First-principles data

We ran r2SCAN+rVV10 on a gain peak (mostly the symmetric C-H stretch of CH3 bonded to N) in the infrared difference spectrum (after less before, reacting groups only, field normal to the surface, 20 cm-1 line width) of the step SiMe3(NMe2) → SiMe3* + NMe2* on clean Ag(111) (A_cell = 1.2 nm²) (remark: such values missed their lab check in r2SCAN+rVV10; the product may have lower forms) and found that its vibrational frequency in the harmonic approximation is 2903 cm^-1.
We ran DFT-r2SCAN on an interstitial hydrogen atom paired with an interstitial hydrogen atom in ZrHfO4 [Pc] (polar orthorhombic phase, Hf and Zr in alternate (001) planes, charge -2, C1 symmetry, local vibrational mode: the 4th highest of 6) and found that its vibrational frequency in the harmonic approximation is 1272 cm^-1 and its wavenumber ν̃ in the harmonic approximation for ²H on both H sites of the defect is 922 cm^-1.
We ran RPBE at r2SCAN's lattice on a silicon dopant on a gallium site paired with a titanium dopant on a gallium site in β-Ga2O3 [C2/m] (charge +1, at a 4-fold site of Ga and a 6-fold site of Ga, Cs symmetry, local vibrational mode: the 2nd highest of 4, mainly a stretch of O-Si) (remark: its lab check passed, but had no case like this) and found that its vibrational frequency in the harmonic approximation is 879 cm^-1.
We ran PBEsol at r2SCAN's lattice on a chlorine dopant on a carbon site paired with a phosphorus dopant on a silicon site in 4H-SiC (4H polytype, charge 0, Cs symmetry, local vibrational mode: the 3rd highest of 3, mostly of atoms other than the defect's P, in a phonon gap) (remark: its lab check passed, but had no case like this) and found that its vibrational frequency in the harmonic approximation is 663 cm^-1.